Calculated properties

## WMoSSe3 in C2/m, no. 12
rev-vdW-DF2 results
formation energy: -0.71 eV/atom

## Ga2GeTe4 in I-4m2
DFT (LDA) results
remark: doubtful: it includes the strain energy of another functional's geometry
formation energy: -0.05 eV/atom

## Ca2AgPd3Al4 in P-4m2
DFT-PBEsol results
formation energy: -0.64 eV/atom

## CaSiCl6 in Fm-3m, no. 225
DFT (LDA) results
formation energy: -1.65 eV/atom

## Hg6ZnCd5Se4Te8 in Fmm2, no. 42
PBEsol+D3(BJ) results
remark: doubtful: it includes the strain energy of another functional's geometry
formation energy: -0.18 eV/atom

## TaPt4Ni4 in I4/mmm
DFT-PBEsol results
formation energy: -0.28 eV/atom

## Mn2FePt2CoAl2 in P-4m2, no. 115
DFT-PBEsol results
formation energy: -0.46 eV/atom

## Zr4HfCrN6 in C2/m
DFT-PBEsol results
formation energy: -1.42 eV/atom

## Ti3AuIn2 in P4/mmm, no. 123
DFT (LDA) results
remark: doubtful: it includes the strain energy of another functional's geometry
formation energy: -0.31 eV/atom

## NbCdI4 in C2/m
BEEF-vdW results
remark: doubtful: it includes the strain energy of another functional's geometry
formation energy: -0.50 eV/atom

## SrAg2GeSi in I4mm, no. 107
DFT (r2SCAN) results
formation energy: -0.34 eV/atom

## TiPtTe4 in P2/m, no. 10
vdW-DF2 results
formation energy: -0.43 eV/atom

## Ta3TiO8 in I-42m, no. 121
r2SCAN+D3(BJ)-ATM results
remark: doubtful: it includes the strain energy of another functional's geometry
formation energy: -2.86 eV/atom

## Ba2Ca2Hg2AsPBi2 in Cm
DFT (r2SCAN) results
formation energy: -0.95 eV/atom

## Ag3AsO3 in R3c, no. 161
MACE-MPA-0 (machine-learned potential) results
formation energy: -0.63 eV/atom

## Ga2Al2As3Sb in P3m1, no. 156
PET-OMat-S (machine-learned potential) results
formation energy: -0.33 eV/atom

## RbKTe5 in Cm, no. 8
DFT (LDA) results
remark: doubtful: it includes the strain energy of another functional's geometry
formation energy: -0.52 eV/atom

## In7AlAs8 in Amm2, no. 38
DFT (r2SCAN) results
formation energy: -0.41 eV/atom

## Sr2ScNbO6 in P4/mbm, no. 127
TPSS results
remark: doubtful: it includes the strain energy of another functional's geometry
formation energy: -3.14 eV/atom

## VMoS2Te2 in R3m, no. 160
r2SCAN+D3(BJ) results
formation energy: -0.66 eV/atom

## AgScInAl in Pmmm
PET-OMAD-S (machine-learned potential) results
formation energy: -0.33 eV/atom

## Ca3Cu2O5 in Immm, no. 71
DFT (LDA) results
remark: doubtful: it includes the strain energy of another functional's geometry
formation energy: -2.40 eV/atom

## Ge3Si5 in Pmm2, no. 25
PET-OMAD-S (machine-learned potential) results
formation energy: 0.01 eV/atom

## Zn2CrS4 in Aem2
DFT (LDA) results
remark: doubtful: it includes the strain energy of another functional's geometry
formation energy: -0.47 eV/atom